Task: estimate the HSE06+BSE result for monoclinic C6H7NO3 [P2_1/m, monoclinic].
Answer: binding energy of the lowest Q = 0 exciton 2.554 eV

Q: What does HSE06+BSE give for rhombohedral F1 H6 N1 Si1 [R3m, rhombohedral]?
A: The binding energy of the lowest Q = 0 exciton is 1.250 eV, the lowest optically allowed excitonic transition energy is 5.628 eV and the index of refraction n at a wavelength of 589 nm accounting for electron-hole attraction is 1.636.

Q: What does HSE06+BSE give for C4H8N10O8 [P-1] (-1.6% biaxial strain in the (010) plane)?
A: The binding energy of the lowest Q = 0 exciton is 2.103 eV and the lowest optically allowed excitonic transition energy is 2.181 eV.

Q: What does HSE06+BSE give for rhombohedral F6 In1 Sb1 [R-3, rhombohedral] (in the InAsF6 lattice)?
A: The binding energy of the lowest Q = 0 exciton is 1.190 eV, the lowest optically allowed excitonic transition energy is 3.289 eV and the index of refraction n at a wavelength of 589 nm accounting for electron-hole attraction is 1.896.

Task: estimate the HSE06+BSE result for C6N4 [P21/c] (+1.6% biaxial strain in the (010) plane).
Answer: binding energy of the lowest Q = 0 exciton 0.759 eV and lowest optically allowed excitonic transition energy 2.304 eV

Q: What does HSE06+BSE give for Sn2SeSO10 [C2] (at 6 GPa)?
A: The binding energy of the lowest Q = 0 exciton is 0.876 eV and the index of refraction n at a wavelength of 589 nm accounting for electron-hole attraction is 1.831.

Task: estimate the HSE06+BSE result for KLuO2 [P63/mmc] (at 10 GPa) (remark: doubtful).
Answer: binding energy of the lowest Q = 0 exciton 0.947 eV, lowest optically allowed excitonic transition energy 5.114 eV and index of refraction n at a wavelength of 589 nm accounting for electron-hole attraction 1.939

Task: estimate the HSE06+BSE result for fcc Ar [Fm-3m] (at 3 GPa).
Answer: binding energy of the lowest Q = 0 exciton 1.652 eV, lowest optically allowed excitonic transition energy 9.093 eV and index of refraction n at a wavelength of 589 nm accounting for electron-hole attraction 1.535
When Ar (solid, Fm-3m) at ambient pressure is measured, the exciton binding energy is 2.1 eV (single crystal, n=1 Frenkel exciton) and the refractive index is 1.291 (at 589 nm, 20 K).